compound	space group	case	functional	remark	result
aqueous conversion of [MoO2(H3SiO4)(OH)(H2O)2] (distorted octahedral, singlet, ligand bound by 1 O, protonated at O ×3) to [MoO2(H3SiO4)(OH)(H2O)] (trigonal bipyramidal, singlet, ligand bound by 1 O, protonated at O ×3)	-	balanced by liquid water; ligand, in any protonation state: silicate	PBE0-D3(BJ)/SMD//B3LYP-D4 with no outer waters	not checked against measurements	standard Gibbs energy change at 25 °C -9.6 kJ/mol
LuRhIn	Pnma	r2SCAN structure, axes b < a < c	HSE06 hybrid DFT	-	ballistic conductance per area (across the (001) plane) 0.252 ×10¹⁵ S/m²; ballistic conductance per area (across the (100) plane) 0.396 ×10¹⁵ S/m²; ballistic conductance per area (across the (010) plane) 0.557 ×10¹⁵ S/m²; ballistic conductance per area (across the (110) plane) 0.537 ×10¹⁵ S/m²; ballistic conductance per area (across the (101) plane) 0.351 ×10¹⁵ S/m²; ballistic conductance per area (across the (011) plane) 0.516 ×10¹⁵ S/m²
wurtzite AlN	-	magnesium atom occupying an aluminum lattice site, defect charge 0, electron spin 1/2, point symmetry close to C_3v	PBEsol on HSE06 geometries	-	net spin on all the Al atoms 0.02 electrons; net spin on all the Mg atoms 0.02 electrons; net spin on all the N atoms 0.97 electrons
ZnO (P63mc) with Ti on 2.78% of the Zn sites (1.2×10²¹ cm⁻³)	-	periodic array of neutral dopants, at the undoped r2SCAN lattice, no spin-orbit coupling	HSE06 on r²SCAN geometries	not checked against measurements	mean energy of the lowest majority-spin Ti d level in the conduction band (above the valence band edge) 4.34 eV; bottom of the lowest majority-spin Ti d level in the conduction band (above the valence band edge) 4.32 eV; top of the lowest majority-spin Ti d level in the conduction band (above the valence band edge) 4.36 eV; filling of the lowest majority-spin Ti d level in the conduction band 0.0 %; share on Ti of the lowest majority-spin Ti d level in the conduction band 83 %
elementary step MoOI2* → MoI2* + O* on Si-terminated MoSi2(10-11) (hexagonal phase)	-	-	r²SCAN+rVV10//rev-vdW-DF2	the same calculation in rev-vdW-DF2 missed its lab check	activation barrier from the adsorbed reactant 0.84 eV
clean Ir(111)	-	C atom (in CH3; bonded to 3 H, and to Ir of the surface) of reacted ZnMe2 (split into CH3Zn (on Ir) and CH3 (on Ir)), surface coverage 0.98 nm⁻²	r²SCAN+rVV10	other products may be lower	bond length C-H 1.09 Å; bond length C-Ir (to the surface) 2.11 Å; height above the adsorbate-free surface's top heavy atom 2.2 Å
Mo2C	Pbcn, #60	nickel atom occupying a molybdenum lattice site	RPBE on r²SCAN geometries	not checked against measurements	solution energy (against bulk Ni and bulk Mo) 1.09 eV
aqueous conversion of [Zr(HPO4)(OH)3(H2O)2]⁻ (distorted octahedral, singlet, ligand bound by 1 phosphoryl O, protonated at phosphoryl O) to [Zr(H2PO4)(OH)4(H2O)]⁻ (octahedral, singlet, ligand bound by 1 phosphoryl O, protonated at phosphoryl O ×2)	-	balanced by liquid water; ligand, in any protonation state: phosphate	PBE0-D3(BJ)/SMD//B3LYP-D4 with no outer waters	not checked against measurements	standard Gibbs energy change at 25 °C 10.6 kJ/mol
zinc-blende Si0.5Ge0.5	-	tungsten atom occupying a silicon lattice site, chemically ordered alloy, total spin moment of 2 μ_B in the 0 charge state and 1 μ_B in the -1 charge state	HISS + one-dimensional multiphonon theory with HSE06 coupling	the same atoms are lower as another defect; the spin is unsure; such values missed their lab check badly, and real capture can be far faster	direct multiphonon capture cross-section at 300 K (electron capture at charge 0) 4.7e-16 cm²
the reaction CH3CHCH* → CH3CCH* + H* on Ni/Si-terminated NiSi(111)	-	-	r²SCAN+rVV10//rev-vdW-DF2	the same calculation in rev-vdW-DF2 missed its lab check	activation barrier from the adsorbed reactant 1.37 eV
gaseous CHF2	-	name: difluoromethyl radical	B2GP-PLYP-D3(BJ)//ωB97X-D3(BJ)	-	adiabatic ionization energy 8.71 eV; adiabatic electron affinity 0.60 eV
wurtzite ZnO	P6_3mc, #186	vacancy–fluorine complex (V_Zn–F_O), charge +1, spin 1, about Cs symmetry, nucleus: O with 4 Zn at 1.95 to 1.98 Å, 3.02 Å from the atom with the most spin, mean of 2 alike	r²SCAN on HSE06 geometries	in a test radical the isotropic part was over 25% off the all-electron value	isotropic ¹⁷O hyperfine coupling a -2.43 MHz; axial ¹⁷O hyperfine coupling b (A∥ = a + 2b) -3.82 MHz
perovskite (SrHfO3)_8 cell with 1 H inserted interstitially and Ga occupying 1 of the Hf positions	-	lowest-energy configuration found, zero stress, space group P1, pseudocubic axes a ≤ b ≤ c, single-domain response at 0 K and constant strain	r²SCAN+rVV10 with PBEsol's Born charges and ε∞	this method missed its lab check	mean static permittivity 26.7; static permittivity along a 25.1; static permittivity along b 26.0; static permittivity along c 28.8
bare TiN(100)	-	reaction Mo(NtBu)2(NMe2)2 → Mo(NtBu)2(NMe2)* + NMe2* (Mo(NtBu)2(NMe2)2 = bis(tert-butylimido)bis(dimethylamido)molybdenum) at a full inhibitor layer of ethanol (bound by EtOH → C2H5O* + ½ H2; 6.7 per nm²), less one molecule per cell,, 1.78 nm² cell, gas at 10 Pa	transition-state theory on rev-vdW-DF2//r²SCAN+rVV10	not checked against measurements; a product has no bond to the surface, and might desorb; with estimated vibrations	log10 of the reverse rate constant in s⁻¹ (250 °C) 4.4
splitting of the silicon model compound SiH2(OH)-SiH2OH at the Si-Si bond by the OH⁻ anion in water	-	associative pathway, 3 additional explicit waters, etchant concentration 1 mol/L	ωB97M-V/SMD//B3LYP-D4	this method missed its lab check	Gibbs energy barrier at 25 °C (largest rise from the reactants or any minimum reached first) 42.8 kJ/mol; log10 of the Eyring rate per bond in s⁻¹ (25 °C, 1 mol/L of etchant) 5.3; log10 of the second-order Eyring rate constant per bond in L mol⁻¹ s⁻¹ (25 °C, dilute limit) 8.3
dehydrated amorphous SiO2 with strained, exposed Si sites and 1.4 free OH/nm²	-	C atom (bonded to 2 O and C) of intact adsorbed EtCOOH, surface coverage 0.69 nm⁻²	r²SCAN on r²SCAN+rVV10 geometries	one small patch, and a learned potential made the glass; the surface is metastable, as it has a lower form; at best metastable, as a reacted form is lower	Bader charge of C (ground state) 1.57 e
layered hexagonal AlN alloyed with Zn and Mo (6.25% and 2.08% of the cation sublattice, respectively), flat layers imposed	-	cell and ions relaxed to zero stress, single Al44Zn3MoN48 SQS cell	HSE06 on r²SCAN+rVV10 geometries	this method missed its lab check	calculated band gap (counting any defect levels) 1.47 eV
rutile phase of TiO2	-	(100) film strained 50% of the way to the lattice of MoO2, space group C2, the ideal rutile cell's axes	DFT (PBEsol)	the same calculation in PBEsol on the r2SCAN+rVV10 structure missed its lab check; its symmetry isn't settled	optical permittivity along a 6.92; optical permittivity along b 7.11; optical permittivity along c 8.73
TaN	P-6m2, #187	vacancy-mediated cobalt diffusion, N sublattice, paired with V_N, rich limits at the elemental references or the onset of spontaneous vacancy formation, other compounds not considered	RPBE on r²SCAN geometries	the same calculation in r2SCAN missed its lab check; a lower path may be missing; diffusion in real samples may be far faster	activation energy of diffusion with equilibrium vacancies (Ta-rich) 4.21 eV; activation energy of diffusion with equilibrium vacancies (N-rich) 6.10 eV
Ti4P3	I-43d, #220	-	optB88-vdW//rev-vdW-DF2	not checked against measurements	energy of formation (from solid Ti and black phosphorus) -1.18 eV/atom
beta-Si3N4	P63/m	interstitial Ta, charge -2, spin 1/2, about C1 symmetry, nucleus: Si with 4 N at 1.80 to 1.95 Å and 1 Ta at 2.46 Å, 2.46 Å from the atom with the most spin	DD-PBE0 on HSE06 geometries	a lower, rearranged state exists; the isotropic part lacks core polarization	isotropic ²⁹Si hyperfine coupling a 30.7 MHz; axial ²⁹Si hyperfine coupling b (A∥ = a + 2b) 1.21 MHz
GaCl2(H2O)-AsH2(aq)	-	initial state, bond at the dash not yet attacked	ωB97M-V/SMD//B3LYP-D4	-	Ga-As Wiberg bond order (bond to the leaving group) 0.99; intrinsic atomic orbital charge on the central Ga 0.76 e; intrinsic atomic orbital charge on the leaving As -0.07 e; HOMO energy -9.093 eV; LUMO energy (may be a diffuse state) 0.438 eV
cleavage of hydrogen from surface-bound CHCC, with CCC and H both staying adsorbed, on NbSi2(10-12) terminated by silicon	-	-	rev-vdW-DF2	not checked against measurements; the surface itself rearranges	reaction energy (each species adsorbed separately) 0.20 eV
fcc Pb	-	Fuchs–Sondheimer p = 0, no grain-boundary scattering, averaged over orientations	r²SCAN + a Boltzmann size-effect model	the phonons aren't converged; the lattice has imaginary phonons at 295 K in one or more functionals	thin-film resistivity at 295 K (5 nm thick) 26.1 μΩ cm; thin-film resistivity at 295 K (10 nm thick) 21.9 μΩ cm; thin-film resistivity at 295 K (20 nm thick) 19.7 μΩ cm; thin-film resistivity at 295 K (50 nm thick) 18.6 μΩ cm
C	Fd-3m, #227	fluorine on a lattice site, charge -1, spin 1, about C3v symmetry, nucleus: C with 4 C at 1.46 to 1.55 Å, 1.46 Å from the atom with the most spin, mean of 3 alike	PBEsol on HSE06 geometries	-	isotropic ¹³C hyperfine coupling a -8.30 MHz; axial ¹³C hyperfine coupling b (A∥ = a + 2b) 0.58 MHz; net spin on the atom (in its Voronoi cell) 0.001 electrons
Os4BaSb12 skutterudite	-	r²SCAN geometry	r2SCAN meta-GGA	-	mean Fermi velocity 2.63 ×10⁵ m/s
Ru(0001), with a quarter layer of O in hcp hollows (2×2)	-	surface Ru atom (bonded to 9 Ru, and to O of the adsorbate; 1.2 Å below the adsorbate-free surface's top heavy atom) beside reacted SOCl2 (split into OS (on Ru) and 2 × Cl (on Ru)), coverage 0.99 per nm²	PBEsol ΔSCF on r²SCAN+rVV10 geometries	other products may be lower	core-level Ru 3d5/2 binding energy (from the Fermi level, calibrated to one measured line) 279.81 eV; core-level Ru 3d5/2 binding-energy shift (relative to the substrate's own line) -0.18 eV
fluorinated α-Al2O3(0001) with 15.3 F/nm²	-	reaction Al* + 3 F* + SiBr4(g) → Al vacancy + AlF2Br(g) + SiFBr3(g) at a top Al atom (originally bonded to 3 O and 3 F), 1.37 nm² slab cell	ωB97M-V//r²SCAN+rVV10	r2SCAN+rVV10 missed its lab check on which materials etch	overall reaction energy per atom removed 4.35 eV
clean Pt(111)	-	reaction HfCl4 → HfCl3* + Cl* at a full inhibitor layer of 3-hexyne (bound by hexyne → C6H9* + ½ H2; 3.0 per nm²), less one molecule per cell,, 10 Pa gas pressure, 1.67 nm² cell	transition-state theory on optB88-vdW//r²SCAN+rVV10	not checked against measurements; the product can fall back, so it assumes a further step that takes 1 s; with estimated vibrations	log10 of the net rate per site in s⁻¹, ignoring competing reactions (150 °C) -4.0; log10 of the net rate per site in s⁻¹, ignoring competing reactions (250 °C) -5.0; log10 of the net rate per site in s⁻¹, ignoring competing reactions (350 °C) -6.2
MgO	Fm-3m, #225	titanium atom occupying a magnesium lattice site, +2 charge state, 1 × 10²⁰ defects per cm³, excluding phonon scattering by free carriers	HSE06 (partly with r²SCAN force constants) + T-matrix and Boltzmann transport	the same calculation in r2SCAN missed its lab check on dopants that give free carriers; the defect's scattering is probably a little low	reduction of the lattice thermal conductivity at 300 K 19 %; added thermal resistivity at 300 K 4.1 m K/kW
the aqueous reaction Si(CH3)3(NHSi(NH2)3) + HF → Si(CH3)3(NH2) + SiF(NH2)3	-	undissociated molecules at 1 mol/L in pure water, no explicit solvent	PBE0-D3(BJ)/SMD//B3LYP-D4	checked against only a few measurements; the continuum hydrates HF too weakly	Gibbs energy of reaction at 25 °C -83.1 kJ/mol
solid C10H32Si6 (SMILES C[SiH]1[Si](C)(C)[Si](C)(C)[SiH](C)[Si](C)(C)[Si]1(C)C)	-	2 formula units per primitive cell of the P21/c molecular crystal	rev-vdW-DF2	this method missed its lab check on differences between like compounds; probably too high, as the crystal has no thermal expansion or disorder	sublimation entropy at 298 K and 1 bar 232 J/(mol K)